ZnIn7 (Fm-3m)
functional: r2SCAN
Re(ε) at 633 nm: -44
imaginary part of the dielectric function at 633 nm: 17

Bi3GaS6 (Cmc2_1)
functional: r²SCAN+rVV10
stiffness matrix element C11: 98.4 GPa
stiffness matrix element C12: 32.3 GPa
stiffness matrix element C13: 56.1 GPa
stiffness matrix element C22: 88.1 GPa
stiffness matrix element C23: 44.1 GPa
stiffness matrix element C33: 101 GPa

SrHgSiS4 (Ama2)
functional: r²SCAN+rVV10
first-neighbor distance r(Si–S): 2.11 Å
first-neighbor distance r(Hg–S): 2.43 Å
first-neighbor distance r(Sr–S): 3.03 Å

Zr3Al (Pm-3n)
functional: r2SCAN
Zr–Zr nearest-neighbor distance: 2.77 Å
first-neighbor distance r(Zr–Al): 3.10 Å

C11H12O4 (Cc)
functional: r²SCAN+rVV10
electron effective mass: 6.40 m₀

Sc3Cu3Ge2Si (P-62m)
functional: r2SCAN
avg. Bader vol. (Sc): 11.0 Å³
avg. Bader vol. (Cu): 14.8 Å³
avg. Bader vol. (Ge): 22.8 Å³
avg. Bader vol. (Si): 19.3 Å³

NbNi4Rh (F-43m)
functional: r2SCAN
modulus of rigidity (G): 125 GPa
Young modulus: 320 GPa
negative ratio of transverse to axial strain: 0.28
mass per unit volume: 9.91 g/cm³
bulk modulus −V(∂P/∂V): 243 GPa
universal anisotropic index: 0.01

Cs2MgCdBr6 (R-3m)
functional: r²SCAN+rVV10
calculated band gap E_g: 3.07 eV

MgPd4Ag4 (I4/mmm)
functional: r2SCAN
400–700 nm absorption cross section per volume of a sphere in water in the small-particle limit: 23 μm²/μm³
700–1350 nm absorption cross section per volume of a sphere in water in the small-particle limit: 6.1 μm²/μm³

ScRhPtIn (I-4m2)
functional: r2SCAN
bare conduction-electron plasma energy E_p: 5.06 eV
smallest principal Drude plasma energy ħω_p: 2.72 eV
position of the lowest plasmon resonance: 12.76 eV
−ε_1/ε_2 at 633 nm: 0.02
absorptance averaged over the solar spectrum in the opaque limit: 42 %
fraction of daylight transmitted by a 10-nm-thick film: 27 %

Mg3Ag2Ga (P4/mmm)
functional: r2SCAN
reflectance at a wavelength of 450 nm: 80 %
reflectance at a wavelength of 550 nm: 83 %
reflectance at a wavelength of 633 nm: 84 %
reflectance at a wavelength of 650 nm: 84 %

Sc5Sn2Sb (I4/mcm)
functional: r2SCAN
absolute local spin moment on Sc including SOC: 0.29 Bohr magnetons
total m_s (with SOC): 2.38 μB per formula unit